AgMo<sub>2</sub>SbO<sub>8</sub> (space group I-4)
functional: r2SCAN
mean Bader effective charge Q<sub>B</sub> of Ag: 0.82 e
mean Bader effective charge Q<sub>B</sub> of Mo: 2.72 e
mean Bader effective charge Q<sub>B</sub> of Sb: 2.16 e
mean Bader effective charge Q<sub>B</sub> of O: -1.05 e

LaCo<sub>4</sub>B<sub>4</sub> (space group P4<sub>2</sub>/n)
functional: r2SCAN
mean Bader effective charge Q<sub>B</sub> of La: 1.58 e
mean Bader effective charge Q<sub>B</sub> of Co: 0.00 e
mean Bader effective charge Q<sub>B</sub> of B: -0.39 e

La<sub>4</sub>ReBr<sub>5</sub> (space group C2/m)
functional: r2SCAN+rVV10
mean Bader effective charge Q<sub>B</sub> of La: 1.47 e
mean Bader effective charge Q<sub>B</sub> of Re: -2.08 e
mean Bader effective charge Q<sub>B</sub> of Br: -0.76 e

Sr<sub>2</sub>Pd<sub>2</sub>Au (space group Immm)
functional: r2SCAN
mean Bader effective charge Q<sub>B</sub> of Sr: 1.35 e
mean Bader effective charge Q<sub>B</sub> of Pd: -0.88 e
mean Bader effective charge Q<sub>B</sub> of Au: -0.92 e

ScTaRu2 (space group Fm-3m)
functional: r2SCAN
mean Bader effective charge Q<sub>B</sub> of Sc: 1.55 e
mean Bader effective charge Q<sub>B</sub> of Ta: 1.14 e
mean Bader effective charge Q<sub>B</sub> of Ru: -1.34 e

Mo<sub>2</sub>TeS<sub>3</sub> (space group P3m1)
functional: r2SCAN+rVV10
mean Bader effective charge Q<sub>B</sub> of Mo: 1.15 e
mean Bader effective charge Q<sub>B</sub> of Te: -0.25 e
mean Bader effective charge Q<sub>B</sub> of S: -0.68 e

BaHgGeSe<sub>4</sub> (space group Ama2)
functional: r2SCAN+rVV10
mean Bader effective charge Q<sub>B</sub> of Ba: 1.50 e
mean Bader effective charge Q<sub>B</sub> of Hg: 0.44 e
mean Bader effective charge Q<sub>B</sub> of Ge: 1.05 e
mean Bader effective charge Q<sub>B</sub> of Se: -0.75 e

Mg5CuAg2 (space group Pbam)
functional: r2SCAN
mean Bader effective charge Q<sub>B</sub> of Mg: 1.46 e
mean Bader effective charge Q<sub>B</sub> of Cu: -2.33 e
mean Bader effective charge Q<sub>B</sub> of Ag: -2.48 e